At the r2SCAN+rVV10 level, C₃H₄N₈O₄ (P1̄, no. 2) shows a m*_h (15° off [101]) of 19 m₀ and a hole effective mass at 17° from the b axis of 38 m₀. According to DFT (r2SCAN), Ba2 F2 O2 (P2₁/c, no. 14) has a c-axis hole effective mass of 2.4 m₀ and a m*_h,b of 3.9 m₀. At the DFT (r2SCAN) level, Na3ErY2S6 (C2/m) shows a hole effective mass along the a axis of 0.82 m₀, a m*_h,b of 0.83 m₀ and an effective mass of holes along c* of 2.5 m₀. At the r2SCAN+rVV10 level, SnPO3F (P21/c) shows a hole effective mass at 3° from the normal to the ab plane of 1.1 m₀, a m*_h,b of 1.2 m₀ and a hole effective mass at 3° from the a axis of 4.8 m₀. At the r2SCAN+rVV10 level, C₁₇H₂₃NO₄ (P1, no. 1) shows a m*_h (5° off [110]) of 14 m₀. At the DFT (r2SCAN) level, double perovskite LiSm₂OsO₆ shows a hole effective mass at 4° from the normal to the ab plane of 2.2 m₀, a m*_h,b of 3.3 m₀ and a hole effective mass at 4° from the a axis of 4.1 m₀. According to DFT (r2SCAN), Li1 Nb1 O3 (Pbcm, no. 57) has a c-axis hole effective mass of 2.1 m₀, a m*_h,b of 7.3 m₀ and a hole effective mass along the a axis of 12 m₀. According to r2SCAN+rVV10, Ga1 I1 S1 (Pca2₁, no. 29) has a c-axis hole effective mass of 1.8 m₀, a hole effective mass along the a axis of 2.0 m₀ and a m*_h,b of 13 m₀. At the r2SCAN+rVV10 level, C20H18Br4Cl2I2N2O2 (P-1) shows a m*_h (9° off [110]) of 7.9 m₀, a m*_h (14° off [101]) of 10 m₀ and a m*_h (19° off [11̄1̄]) of 30 m₀. According to DFT (r2SCAN), KHC3O2 (P21/c) has a hole effective mass at 4° from the a axis of 14 m₀ and a hole effective mass at 4° from the normal to the ab plane of 50 m₀. At the r2SCAN+U level, Ba3 O24 P6 V4 (P2₁, no. 4) shows a m*_h,b of 16 m₀ and a c-axis hole effective mass of 29 m₀. According to r2SCAN+rVV10, C₂₀H₂₄Cl₄N₆Zn₂ (P1̄, no. 2) has a m*_h (12° off [110]) of 3.4 m₀, a m*_h (21° off [11̄0]) of 7.8 m₀ and a hole effective mass at 9° from the c axis of 14 m₀.